Simulation summary

| Formula | Space group | System | Theory | Remark | Surface energy [J/m2] |
|---|---|---|---|---|---|
| CsGaP | Immm | (100) surface, 3.8 Å film | DFT-r2SCAN | - | 0.5 |
| (010)-oriented Ag₂GeHgS₃Se surface | Cm | 11.9-Å-thick slab | r²SCAN+SOC | doubtful: it includes the strain energy of another functional's geometry | 0.3 |